Calculations on GeSiTa (P3<sub>1</sub>12, No. 151) (-0.8% axial strain in the [0001] direction) with optB86b-vdW yield a calculated energy band gap of 0.00 eV. As measured, unstrained GeSiTa (phase not stated) has a band gap of 0 eV (metallic, no gap).

Calculations on CoMo<sub>2</sub> (I4/mcm, No. 140) (-0.75% axial strain in the [110] direction) with PBEsol yield a cell volume per atom of 13.6 Å³ per atom.